First-principles data

| Formula | Space group | System | Functional | Remark | Result |
|---|---|---|---|---|---|
| V_O + 2H defect close to the β-Ga<sub>2</sub>O<sub>3</sub>(-201)/amorphous SiO<sub>2</sub> interface | - | 1.0 Å into β-Ga<sub>2</sub>O<sub>3</sub> from interface 1 | HISS | one site in one model; the passivant doesn't stay bonded at the defect; a nearby site is lower; a lower state of another sort isn't counted; includes a wider rearrangement of the stack; its depth differs with its charge; the same calculation in HSE06 missed its lab check | transition level above valence band of β-Ga2O3 (+4/+2) 2.60 eV |
| defect complex V_O + 2 H near the heterointerface of an amorphous Al<sub>2</sub>O<sub>3</sub> film on amorphous SiO<sub>2</sub> | - | 1.7 Å into the a-SiO<sub>2</sub> from interface 1 | DFT (r2SCAN) | one site in one model; the passivant doesn't stay bonded at the defect; includes a wider rearrangement of the stack; an unsure charge correction; not checked against measurements | binding energy (positive if bound) relative to 2 free H atoms (Fermi level at the VBM of amorphous Al2O3) 7.41 eV |
| the reaction HCN* → CH* + N* on Ir(111) precovered with 3.9 N per nm² | - | 1.03 nm² cell | rev-vdW-DF2 | not checked against measurements | reaction energy (each species adsorbed separately) -0.29 eV |
| loss of one CH<sub>3</sub>CH(CH<sub>2</sub>)CH<sub>3</sub> ligand from adsorbed Al(CH<sub>3</sub>CH(CH<sub>2</sub>)CH<sub>3</sub>)3 to give adsorbed Al(CH<sub>3</sub>CH(CH<sub>2</sub>)CH<sub>3</sub>)2 and adsorbed CH<sub>3</sub>CH(CH<sub>2</sub>)CH<sub>3</sub> on Al/Ni-terminated NiAl(110) carrying 1.8 PF<sub>3</sub> per nm² | - | slab area 1.64 × 10⁻¹⁴ cm² per cell | harmonic transition-state theory on RPBE//rev-vdW-DF2 | an adsorbed state may be short-lived; the saddle has no imaginary mode on a rigid slab; may be too fast, as any rise to the separated fragments isn't counted; the reactant is unbound in this method, so this means little | log10 of the forward rate constant in s⁻¹ (200 °C) 7.2; log10 of the forward rate constant in s⁻¹ (300 °C) 8.1; log10 of the forward rate constant in s⁻¹ (400 °C) 8.7 |
| BN (boron nitride) | F-43m | B<sub>N</sub> defect, Q = +1, S = 1/2, point group ~Cs | r2SCAN on HSE06 geometries | the ground state is unsure | net spin on all the B atoms 0.70 electrons; net spin on all the N atoms 0.30 electrons |
| amorphous Ga2O3 | - | Ga atom (bonded to 4 O; 2.99 Å from the defect) at an O vacancy with one H 2.3 Å away (charge -1; as H on metal; the missing O was bonded to 3 Ga; the metals nearest to the vacant site are Ga at 1.0 Å, Ga at 1.7 Å, Ga at 3.0 Å, Ga at 3.5 Å and Ga at 3.6 Å) | HSE06 on r2SCAN geometries | such values missed their lab check; a learned potential made the glass; metals trap two of the electrons; includes a lasting rearrangement of the glass | quadrupole coupling C_Q of ⁷¹Ga 12.2 MHz |
| TiSi2 | Fddd | randomly placed V atoms on Ti sites, 2.9 per 100 lattice sites, or 9% of the Ti sites | DFT (PBEsol) | - | typical distance from V to the nearest V 4.44 Å; typical distance from V to the nearest Ti 3.16 Å; typical distance from V to the nearest Si 2.50 Å; typical distance from Ti to the nearest Ti 3.16 Å; typical distance from Ti to the nearest Si 2.53 Å; typical distance from Si to the nearest Si 2.51 Å |
| 4-atom Mg cluster on α-SiO<sub>2</sub>(101) (cristobalite) with a surface F density of 4.9 nm⁻² | - | lowest-lying isomer found, unreacted with the support | HSE06+D3(BJ)//r2SCAN+rVV10 | the same calculation in r2SCAN+rVV10 missed its lab check | binding energy per atom against isolated adatoms (positive if bound) 0.22 eV; binding energy per atom against free atoms (positive if bound) 0.48 eV; energy to split into adsorbed clusters of 2 and 2 atoms 0.61 eV |
| polar Pca2₁ phase of ZrO<sub>2</sub> with 6.25 cat.% Sn | - | (111) film, +2% biaxial strain, one Zr<sub>30</sub>Sn<sub>2</sub>O<sub>64</sub> SQS | r2SCAN+rVV10 | - | volume per cation site 34.71 Å³; mean polar displacement of the anions from their fluorite sites 0.242 Å; mean in-plane stress (positive if tensile) 5.3 GPa |
| a bilayer of GaSe-type Ga2SSe (Se-Ga-Ga-S from the bottom) on ZrS2 midway between AbC AccA and AbC BaaB stacking | - | sites lettered from the bottom, anions in capitals, strained to a common lattice | r2SCAN+rVV10 | not checked against measurements | energy relative to AbC AccA stacking 19.11 meV per unit cell; interlayer spacing between the facing atomic planes 3.275 Å; electrostatic potential step (vacuum above minus below) -151.1 mV |
| amorphous ternary oxide containing gallium and zinc in a mole ratio of 1 to 2 | - | O atom (bonded to 4 Zn; 3.01 Å from the defect) at an O vacancy (charge +2; the missing O was bonded to 1 Ga and 3 Zn; nearest metals Zn at 2.1 Å, Ga at 2.3 Å, Zn at 2.5 Å, Zn at 2.7 Å and Zn at 2.9 Å) | LAK on r2SCAN geometries | such values missed their lab check; a learned potential made the glass; includes a lasting rearrangement of the glass | quadrupole coupling C_Q of ¹⁷O -1.74 MHz |
| HfSiO4 | I41/amd | vanadium (V, which isn't a vacancy) on Hf's site, charge -2, spin 3/2, about C2v symmetry, nucleus: V with 6 O at 2.12 to 2.22 Å, part of the defect and with the most spin | r2SCAN on HSE06 geometries | not checked against measurements | quadrupole coupling eQVzz/h of ⁵¹V 2.68 MHz |
| bixbyite In2O3 | Ia-3 | Se on O's site, net spin 1 μB at charge +1 and 0 μB at charge 0 | DD-r2SCAN | one charge is never the lowest (negative U); the host also self-traps holes; from an extrapolated curve; such barriers missed their lab check, and real ones can be far lower | classical capture barrier from the configuration-coordinate curves (hole capture at charge 0) 0.32 eV |
| OOH on PF<sub>3</sub>/Ru(0001) at a precoverage of 2.9 PF<sub>3</sub>/nm² | - | slab area 1.02 × 10⁻¹⁴ cm² per cell | rev-vdW-DF2 | this method missed its lab check on clean surfaces; an adsorbed state may be short-lived; a bond is so stretched that an adsorbate may be little more than its pieces; includes a transfer of charge that depends on the cell, and is probably overstated | change in adsorption energy from the clean surface (positive if weaker) -0.03 eV |
| clean Co(0001) surface | - | Ti atom (in Cl2Ti; bonded to 2 Cl, and to 4 Co of the surface) of the adsorbed product of the step TiCl3* → TiCl2* + Cl* (earlier: TiCl4 dissociates at its bond to Cl), adsorption density 1.19 nm⁻² | r2SCAN+rVV10 | the product may have lower forms | bond length Ti-Cl 2.29 Å; shortest bond length Ti-Co (to the surface) 2.27 Å; longest bond length Ti-Co (to the surface) 2.80 Å; height above the adsorbate-free surface's top heavy atom 1.9 Å |
| amorphous ternary oxide containing indium and gallium in a mole ratio of 1 to 2 | - | O atom (bonded to 3 In and 1 Ga; 3.76 Å from the defect) at an O vacancy (charge +2; the missing O was bonded to 1 In and 2 Ga; nearest metals In at 2.1 Å, Ga at 2.2 Å, Ga at 2.4 Å, Ga at 3.0 Å and Ga at 3.7 Å) | HSE06 on r2SCAN geometries | such values missed their lab check; a learned potential made the glass; includes a lasting rearrangement of the glass | quadrupole coupling C_Q of ¹⁷O 2.25 MHz |